Within r2SCAN, HfAu₄Zn₅ intermetallic in P4/mmm is found to have a width of hyperbolic range of 0.00 eV and a mean interband ε2 from 800 to 2500 nm of 49.
Within r2SCAN, Ag₂InGa₃ intermetallic in R3̄m is found to have a width of hyperbolic range of 0.00 eV and a mean interband ε2 from 800 to 2500 nm of 74.
Cu₃Al intermetallic in Pnma was studied in r2SCAN, where its width of hyperbolic range equals 0.00 eV and its mean interband ε2 from 800 to 2500 nm equals 33.
TiAg₂ intermetallic in P6/mmm was studied in r2SCAN, where its width of hyperbolic range equals 0.00 eV and its mean interband ε2 from 800 to 2500 nm equals 32.
Within r2SCAN, La3MgCu2 in P4/mmm is found to have a width of hyperbolic range of 0.00 eV and a mean interband ε2 from 800 to 2500 nm of 32.
Within r2SCAN+rVV10, La₈As₃Se₅ in R3̄m is found to have a width of hyperbolic range of 0.00 eV and a mean interband ε2 from 800 to 2500 nm of 1.3.
Within r2SCAN, potassium yttrium hafnium sulfide (K₃Y₂HfS₆) in C2/m is found to have a width of hyperbolic range of 0.40 eV and a mean interband ε2 from 800 to 2500 nm of 0.22.
Within r2SCAN, Sc₅Mg₂Rh₂In intermetallic in P4/mbm is found to have a width of hyperbolic range of 0.00 eV and a mean interband ε2 from 800 to 2500 nm of 37.
Within r2SCAN, Au5Ga2Ge2 in C2/m is found to have a width of hyperbolic range of 0.00 eV and a mean interband ε2 from 800 to 2500 nm of 58.
Within r2SCAN, Ba₅MgZn₄ intermetallic in P4/mmm is found to have a width of hyperbolic range of 0.00 eV and a mean interband ε2 from 800 to 2500 nm of 23.
lanthanum nickel silicide (La₃Ni₇Si₄) in C2/m was studied in r2SCAN, where its width of hyperbolic range equals 0.00 eV and its mean interband ε2 from 800 to 2500 nm equals 39.
strontium copper tin germanide (Sr₂Cu₄SnGe₃) in P4̄m2 was studied in r2SCAN, where its width of hyperbolic range equals 0.00 eV and its mean interband ε2 from 800 to 2500 nm equals 24.
ScNi₅Zn₇ intermetallic in Imm2 was studied in r2SCAN, where its width of hyperbolic range equals 0.00 eV and its mean interband ε2 from 800 to 2500 nm equals 42.
barium tin nitride (Ba₃SnN) in P6₃/mmc was studied in r2SCAN+rVV10, where its width of hyperbolic range equals 0.06 eV and its mean interband ε2 from 800 to 2500 nm equals 5.2.
Y₃Ag₂Zn₉ intermetallic in Immm was studied in r2SCAN, where its width of hyperbolic range equals 0.00 eV and its mean interband ε2 from 800 to 2500 nm equals 46.
PtTe₂I in C2/m was studied in r2SCAN+rVV10, where its width of hyperbolic range equals 0.00 eV and its mean interband ε2 from 800 to 2500 nm equals 20.
YPt3Zn2 in P63/mmc was studied in r2SCAN, where its width of hyperbolic range equals 0.00 eV and its mean interband ε2 from 800 to 2500 nm equals 43.
LaNiRhGaSn in P4/nmm was studied in r2SCAN, where its width of hyperbolic range equals 0.00 eV and its mean interband ε2 from 800 to 2500 nm equals 29.
Within r2SCAN, PtAg₂Ga₈ intermetallic in C2/m is found to have a width of hyperbolic range of 0.00 eV and a mean interband ε2 from 800 to 2500 nm of 57.
Within r2SCAN, Ca2La2Pt3 in R-3m is found to have a width of hyperbolic range of 0.00 eV and a mean interband ε2 from 800 to 2500 nm of 26.
Ca₂Ag₅Zn intermetallic in Cmcm was studied in r2SCAN, where its width of hyperbolic range equals 0.00 eV and its mean interband ε2 from 800 to 2500 nm equals 48.
yttrium nickel silicide (Y₄Ni₃Si) in Pmm2 was studied in r2SCAN, where its width of hyperbolic range equals 0.00 eV and its mean interband ε2 from 800 to 2500 nm equals 38.
Within r2SCAN, La₂ZnIn₈ intermetallic in P4/mmm is found to have a width of hyperbolic range of 0.00 eV and a mean interband ε2 from 800 to 2500 nm of 54.
Within r2SCAN, YMgZn₃ intermetallic in Cmcm is found to have a width of hyperbolic range of 0.00 eV and a mean interband ε2 from 800 to 2500 nm of 51.